Calculated properties

harmonic transition-state theory on optB88-vdW//rev-vdW-DF2 gives the reaction Ru(acac)2(CO)2* → Ru(CH3C(O)CHC(CH2)O)(acac)(CO)2* + H* on Ru(0001) precovered with 5.0 O per nm² (1.59 nm² cell, acac: acetylacetonate) (remark: the same calculation in rev-vdW-DF2 missed its lab check on clean surfaces' barriers; any barrier to entering the layer is left out; may be too fast, as any rise to the separated fragments isn't counted) a decadic logarithm of the reactive sticking coefficient at 300 °C in the absence of blocking by the layer of 0.0.
harmonic transition-state theory on optB88-vdW//rev-vdW-DF2 gives the dissociation of adsorbed Mo(CH$_{2}$CHCHCH$_{2}$)$_{3}$ into adsorbed Mo(CH$_{2}$CHCHCH$_{2}$)$_{2}$(CH$_{2}$CHCHCH) and H on NH-precovered Mo(110) (9.1 NH per nm²) (1.75 nm² cell) (remark: the same calculation in rev-vdW-DF2 missed its lab check on clean surfaces' barriers; the layer has a lower arrangement that the search missed; the barrier may be too low, as DFT didn't follow the whole path; any barrier to entering the layer is left out; may be too fast, as any rise to the separated fragments isn't counted) a decadic logarithm of the reactive sticking coefficient at 300 °C in the absence of blocking by the layer of 0.0.
harmonic transition-state theory on r2SCAN+rVV10//rev-vdW-DF2 gives the reaction Ir(cod)(Cp)* → Ir(cyclo[CCHCHCHCH])(cod)* + H* on Ir(211) precovered with 1.6 (Cp) per nm² (1.82 nm² cell, cod: 1,5-cyclooctadiene) (remark: the same calculation in rev-vdW-DF2 missed its lab check on clean surfaces' barriers; the barrier may be far too high, as the path may not begin at the reactant's lowest pose; any barrier to entering the layer is left out; may be too fast, as any rise to the separated fragments isn't counted) a decadic logarithm of the reactive sticking coefficient at 300 °C in the absence of blocking by the layer of 0.0.
harmonic transition-state theory on rev-vdW-DF2 predicts that the reaction Rh(C2H4)2(acac)* → Rh(C2H4)(acac)* + C2H4* on Rh(111) precovered with 7.6 CO per nm² (1.57 nm² cell, acac: acetylacetonate) (remark: this method missed its lab check on clean surfaces' barriers; the barrier may be far too high, as the path may not begin at the reactant's lowest pose; a lower path may have been missed; any barrier to entering the layer is left out; no saddle was found on the path; may be too fast, as any rise to the separated fragments isn't counted) has a decadic logarithm of the reactive sticking coefficient at 300 °C in the absence of blocking by the layer of 0.0.